Calculated properties

compound, symmetry, system, method, result
CPH₆F, -, 2D slab, DFT (PBEsol), hole mass (harmonic mean over directions) 3.075 m_e
orthorhombic AlCuAg₂, Pmm2, at the lattice parameters of Ag₂CuSn, r2SCAN meta-GGA, mean distance to the nearest neighbour 2.720 Å; mean distance from the Al site to its 12 nearest neighbours 2.913 Å